Within r²SCAN, cation-anion co-doped m-ZrO₂ (P21/c), Al on 3.12% of cation sites, H on 1.56% of anion sites (stress-free, one quasi-random Zr31AlO63H cell) (remark: not checked against measurements) is found to have an energy relative to the polar orthorhombic Pca2_1 phase of -45.9 meV per formula unit. antipolar orthorhombic (Pbca) HfO2 with Se on 1.56% of the anion sites (stress-free, Hf32O63Se cell) was studied in HSE06 on r²SCAN+rVV10 geometries (remark: not checked against measurements), where its energy relative to the polar orthorhombic Pca2_1 phase equals -15.6 meV per formula unit. monoclinic (P21/c) Hf0.75Zr0.25O2 with Si on 6.25% of the cation sites (stress-free, one quasi-random Hf23Zr7Si2O64 cell) was studied in r²SCAN (remark: not checked against measurements), where its energy relative to the polar orthorhombic Pca2_1 phase equals -55.2 meV per formula unit. HfO₂ (tetragonal, P42/nmc) with 6.25% of the anions replaced by S (stress-free, Hf32O60S4 cell) was studied in HSE06 on r²SCAN+rVV10 geometries (remark: the same calculation in r2SCAN+rVV10 missed its lab check; the tetragonal cell is distorted, and is tetragonal only on average), where its energy relative to the polar orthorhombic Pca2_1 phase equals 39.9 meV per formula unit. Within GGA-PBEsol, Y+Mo co-substituted Hf₀.₅Zr₀.₅O₂ with the tetragonal P42/nmc structure (cation-site fractions: 12.5% Y, 6.25% Mo) (stress-free, one quasi-random Hf13Zr13Y4Mo2O64 cell) (remark: the same calculation in r2SCAN+rVV10 missed its lab check; the tetragonal cell is distorted, and is tetragonal only on average) is found to have an energy relative to the polar orthorhombic Pca2_1 phase of -12.2 meV per formula unit. Within GGA-PBEsol, non-polar orthorhombic (Pbcn) HfO2 with Y on 12.5% of the cation sites and W on 6.25% of the cation sites (stress-free, one quasi-random Hf26Y4W2O64 cell) (remark: not checked against measurements) is found to have an energy relative to the polar orthorhombic Pca2_1 phase of 51.5 meV per formula unit. antipolar orthorhombic (Pbca) ZrO2 with Y on 9.38% of the cation sites and V on 9.38% of the cation sites (stress-free, one quasi-random Zr26Y3V3O64 cell) was studied in r²SCAN+rVV10 (remark: not checked against measurements; the polar phase is strongly distorted), where its energy relative to the polar orthorhombic Pca2_1 phase equals 25.0 meV per formula unit. Within r²SCAN+rVV10, 6.25 cat.% Sr-doped monoclinic (P21/c) HfO₂ with charge-compensating vacancies on 3.12% of the oxygen sites and the dopants filling consecutive cation planes perpendicular to the c axis of the polar phase (stress-free, Hf30Sr2O62 cell) (remark: not checked against measurements) is found to have an energy relative to the polar orthorhombic Pca2_1 phase of -33.1 meV per formula unit. Within GGA-PBEsol, m-Hf₀.₅Zr₀.₅O₂ (P21/c) with 6.25% Se on the anion sublattice (stress-free, one quasi-random Hf16Zr16O60Se4 cell) (remark: not checked against measurements) is found to have an energy relative to the polar orthorhombic Pca2_1 phase of -86.1 meV per formula unit. Within GGA-PBEsol, Mg,W co-doped antipolar orthorhombic Pbca Hf₀.₅Zr₀.₅O₂ with 3.12% Mg and 3.12% W on the cation sites (stress-free, one quasi-random Hf15Zr15MgWO64 cell) (remark: not checked against measurements) is found to have an energy relative to the polar orthorhombic Pca2_1 phase of -13.7 meV per formula unit. Within GGA-PBEsol, cation-anion co-doped m-Hf₀.₅Zr₀.₅O₂ (P21/c), Y on 3.12% of cation sites, F on 1.56% of anion sites (stress-free, one quasi-random Zr16Hf15YO63F cell) (remark: not checked against measurements) is found to have an energy relative to the polar orthorhombic Pca2_1 phase of -53.2 meV per formula unit. Ho:Hf₀.₅Zr₀.₅O₂ in the antipolar Pbca phase, 6.25 cation% Ho, with compensating V_O on 1.56% of O sites (stress-free, one quasi-random Hf15Zr15Ho2O63 cell) was studied in LDA (remark: not checked against measurements), where its energy relative to the polar orthorhombic Pca2_1 phase equals -12.1 meV per formula unit. the antipolar Pbca polymorph of Hf₀.₅Zr₀.₅O₂ containing 6.25% yttrium in its cation sublattice and 3.12% hydrogen in its anion sublattice (stress-free, one quasi-random Hf15Zr15Y2O62H2 cell) was studied in r²SCAN+rVV10 (remark: not checked against measurements), where its energy relative to the polar orthorhombic Pca2_1 phase equals -12.7 meV per formula unit. Within LDA, tetragonal (P42/nmc) Hf0.5Zr0.5O2 with Al on 12.5% of the cation sites and W on 6.25% of the cation sites (stress-free, one quasi-random Hf13Zr13Al4W2O64 cell) (remark: the same calculation in r2SCAN+rVV10 missed its lab check; the tetragonal cell is distorted, and is tetragonal only on average) is found to have an energy relative to the polar orthorhombic Pca2_1 phase of -49.1 meV per formula unit. t-Hf₀.₅Zr₀.₅O₂ (space group P42/nmc) co-doped with 3.12% Al and 3.12% Sc on cation sites plus 1.56% compensating V_O per O site (stress-free, one quasi-random Hf15Zr15AlScO63 cell) was studied in r²SCAN+rVV10 (remark: this method missed its lab check), where its energy relative to the polar orthorhombic Pca2_1 phase equals 20.1 meV per formula unit. Within GGA-PBEsol, non-polar orthorhombic Hf₀.₇₅Zr₀.₂₅O₂ (space group Pbcn) doped with 3.12 cat.% Mg and charge-balanced by oxygen vacancies on 1.56% of oxygen sites (stress-free, one quasi-random Hf23Zr8MgO63 cell) (remark: not checked against measurements) is found to have an energy relative to the polar orthorhombic Pca2_1 phase of 83.1 meV per formula unit.